beta-Ga2O3 (space group C2/m), Ca on Ga's site next to Fe on Ga's site, charge +1, spin 3/2, on the Ga site with 6 O at a mean 2.00 Å and the Ga site with 6 O at a mean 2.00 Å, about C1 symmetry, nucleus: Ca with 6 O at 2.14 to 2.35 Å, part of the defect, 3.13 Å from the atom with the most spin by HSE06 (remark: the ground state is unsure; the isotropic part lacks core polarization) -> ⁴³Ca Fermi-contact hyperfine constant -2.12 MHz, anisotropic ⁴³Ca hyperfine constant b (A∥ = a + 2b) -0.49 MHz
monoclinic HfO₂, calcium-titanium pair (Ca_Hf–Ti_Hf), charge -1, spin 1/2, about C1 symmetry, nucleus: Ca with 7 O at 2.19 to 2.53 Å, part of the defect, 4.51 Å from the atom with the most spin by r2SCAN on HSE06 geometries (remark: this charge is never the stable one; the isotropic part lacks core polarization) -> ⁴³Ca Fermi-contact hyperfine constant -3.92 MHz, anisotropic ⁴³Ca hyperfine constant b (A∥ = a + 2b) -0.95 MHz
bixbyite Y₂O₃, calcium-nitrogen pair (Ca_Y–N_O), charge +1, spin 1/2, on the Y site with 6 O at a mean 2.28 Å, about C1 symmetry, nucleus: Ca with 5 O at 2.27 to 2.33 Å and 1 N at 2.36 Å, part of the defect, 2.36 Å from the atom with the most spin by PBEsol on HSE06 geometries (remark: the isotropic part lacks core polarization) -> ⁴³Ca Fermi-contact hyperfine constant 1.19 MHz, anisotropic ⁴³Ca hyperfine constant b (A∥ = a + 2b) -1.17 MHz
GaN, calcium-phosphorus pair (Ca_Ga–P_N), charge 0, spin 1/2, about C3v symmetry, nucleus: Ca with 4 N at 2.18 to 2.58 Å and 1 P at 2.61 Å, part of the defect, 2.61 Å from the atom with the most spin by HSE06 (remark: the isotropic part lacks core polarization) -> ⁴³Ca Fermi-contact hyperfine constant -21.9 MHz, anisotropic ⁴³Ca hyperfine constant b (A∥ = a + 2b) -5.74 MHz